Simulation summary

Au replacing Ag (AuAg) in MgLaAg2 (P6_3/mmc) (substitution level 1/16) was studied in HSE06 hybrid DFT, where its density of states within about 0.4 eV of the Fermi level equals 0.602 states/eV per atom.
Pd2Ni3GeSi3 (Amm2) was studied in DFT (PBEsol), where its reflectance at 589 nm equals 59.41 %, its refractive index at 589 nm equals 2.810, its extinction coefficient at 589 nm equals 3.630, its refractive index at 193 nm equals 1.654 and its extinction coefficient at 193 nm equals 2.292.
Within HSE06 hybrid DFT, a (110) slab of Ru3Pt5 (P4/mmm) (film thickness 9.6 Å) is found to have a calculated band gap of 0.00 eV.
Within optB88-vdW, a (10-10) surface slab of Nb6CN2 (thickness ≈ 9 Å, indices referred to the ordered cell, W substituted for the outermost Nb) is found to have a work function of 4.67 eV.